DFT results

Q: What does DFT-r2SCAN give for C2 U1 Zr1 [P4/mmm]?
A: The net moment is 0.00 μB/atom.

Q: What does DFT-r2SCAN give for Al1 Ge2 Ru3 [Cmmm]?
A: The net moment is 0.00 μB/atom.

Q: What does DFT-r2SCAN give for Gd2Y3Sc27O48 [R-3] (remark: the magnetic order is undecided)?
A: The net moment is 0.17 μB/atom.

Q: What does DFT-r2SCAN give for Ag1 C1 Nb2 [P-3m1]?
A: The net moment is 0.00 μB/atom.

Task: estimate the DFT-r2SCAN result for Ir5Al4Si2 [P-3m1].
Answer: net moment 0.00 μB/atom

Q: What does r2SCAN+rVV10 give for Bi3 Cs1 Te2 Y4 [R-3m]?
A: The net moment is 0.00 μB/atom.

Q: What does r2SCAN+U give for SrNi2V2O8 [R-3]?
A: The net moment is 0.00 μB/atom.

Task: estimate the DFT-r2SCAN result for LiHg2AlO4 [Pc].
Answer: net moment 0.00 μB/atom

Q: What does optB86b-vdW give for PbAu8O3(SeO3)7 [P1]?
A: The net moment is 0.00 μB/atom.

Task: estimate the DFT-r2SCAN result for Hg3 Ir3 Sc4 [P4/mmm].
Answer: net moment 0.00 μB/atom

Task: estimate the r2SCAN+U result for La2 O5 Ti1 [Pnma].
Answer: net moment 0.00 μB/atom

Task: estimate the DFT-HSE06 result for Ba1 Mo6 O12 [I4/m].
Answer: net moment 0.00 μB/atom